Computed values

[r2SCAN+U+rVV10] Mn₃O₈Pd [R3̄m] (remark: the magnetic order is undecided): maximum atomic magnetic moment μ_max = 2.72 μ_B, μ_0M = 0.82 T, energy advantage of parallel spin alignment over the best alternative arrangement = 0.0 meV per magnetic atom